With DFT-LDA, we obtain for an NbOI2-type monolayer of NbOI2 (at +4% biaxial strain, relaxed from a polar start) (remark: the same calculation in r2SCAN+rVV10 missed its lab check) a polar displacement of the metals along the metal-oxygen chain axis of 0.186 Å.

Calculations on monolayer HfOI2 in the NbOI2 structure (structure relaxed starting from a polar configuration) with r²SCAN (remark: the same calculation in r2SCAN+rVV10 missed its lab check; it has no polar well) yield a polar displacement of the metals along the metal-oxygen chain axis of 0.000 Å.